{"compound": "non-crystalline InGaZnO4 formed by cooling at 3 kelvin per picosecond", "system": "O atom (bonded to 2 In and 1 Ga at 1.84 to 2.19 Å), defect-free, melt-quenched sample 4", "method": "r2SCAN", "remark": "such values missed their lab check; a learned potential made the glass", "C_Q (e²qQ/h) of ¹⁷O [MHz]": 4.28, "asymmetry parameter of the nuclear quadrupole interaction": 0.38}
{"compound": "amorphous In-Ga-Zn-O (In:Ga:Zn = 2:1:1)", "system": "O atom (of a hydroxyl; neighbours In at 2.24 Å (which has 5 O), In at 2.29 Å (6 O), In at 2.31 Å (5 O); H at 0.986 Å; 0.99 Å from the defect) at an O vacancy holding two H (charge +2; as one H on metal and a hydroxyl; the missing O was bonded to 1 In, 1 Ga and 1 Zn; nearest metals Ga at 1.8 Å, Zn at 2.1 Å, In at 2.1 Å, Ga at 3.0 Å and Zn at 3.6 Å)", "method": "LAK on r²SCAN geometries", "remark": "such values missed their lab check; a learned potential made the glass; includes a lasting rearrangement of the glass", "C_Q (e²qQ/h) of ¹⁷O [MHz]": -4.94, "asymmetry parameter of the nuclear quadrupole interaction": 0.45}